Computed values

wurtzite InN (space group P63mc), +2.25% biaxial strain in the (0001) plane, other dimensions held
functional: DFT-r2SCAN
remark: doubtful: two programs disagree under PBEsol
energy relative to the unstrained cell: 14.87 meV/atom

orthorhombic zirconium palladium silicide ZrPdSi (space group Pnma), (001) plane strained biaxially by +4.5%, remaining dimensions unchanged
functional: r2SCAN+D3(BJ)
energy relative to the unstrained cell: 73.59 meV/atom
mean in-plane stress, positive in tension: 14.48 GPa

cubic cesium potassium yttrium bromide Cs2KYBr6 (space group Fm-3m), biaxial ε∥ = +3.6%, (001) plane
functional: PET-OMAD-S+D3(BJ) (machine-learned potential)
energy relative to the unstrained cell: 12.71 meV/atom
mean in-plane stress, positive in tension: 1.343 GPa

Heusler MnNi2Sb (space group Fm-3m), -1% [001] uniaxial strain
functional: PET-OMat-S (machine-learned potential)
energy relative to the unstrained cell: 0.021 meV/atom
uniaxial stress, positive in tension: -0.069 GPa

Ca2Ni6SnC (space group R-3m), -1.2% biaxial strain in the (0001) plane
functional: DFT-PBEsol
energy relative to the unstrained cell: 2.352 meV/atom
mean in-plane stress, positive in tension: -2.216 GPa

tetragonal Ti-Au-In compound Ti3AuIn2 (space group P4/mmm), biaxial ε∥ = -1.5%, (001) plane
functional: DFT-PBEsol
remark: doubtful
energy relative to the unstrained cell: 4.430 meV/atom

wurtzite cadmium monoxide, uniaxially strained by +2% along [11-20], zero transverse strain
functional: AM05
energy relative to the unstrained cell: 2.742 meV/atom
uniaxial stress, positive in tension: 2.675 GPa

orthorhombic C4NTi5 (space group Immm), (010) plane strained biaxially by +2.25%, remaining dimensions unchanged
functional: GFN1-xTB (tight binding)
energy relative to the unstrained cell: 18.14 meV/atom
mean in-plane stress, positive in tension: 12.03 GPa

tetragonal ordered CuGa0.5Al0.5S2 (space group I-4), +1.5% [110] uniaxial strain
functional: SevenNet-0+D3(BJ) (machine-learned potential)
energy relative to the unstrained cell: 1.010 meV/atom
uniaxial stress, positive in tension: 1.155 GPa

RbReO4 (space group I41/a), +3% biaxial strain in the (100) plane, other dimensions held
functional: PET-MAD-S 1.6 (machine-learned potential)
energy relative to the unstrained cell: 4.374 meV/atom
mean in-plane stress, positive in tension: 1.166 GPa

NbWC2 (space group Pmm2), +1% uniaxial strain along [100]
functional: PET-OMAD-S (machine-learned potential)
energy relative to the unstrained cell: 1.961 meV/atom
uniaxial stress, positive in tension: 5.873 GPa

orthorhombic magnesium zinc arsenide Mg2ZnAs2 (space group Ibam), uniaxially strained by +3% along [001], zero transverse strain
functional: DFT-PBEsol
energy relative to the unstrained cell: 4.295 meV/atom
uniaxial stress, positive in tension: 2.319 GPa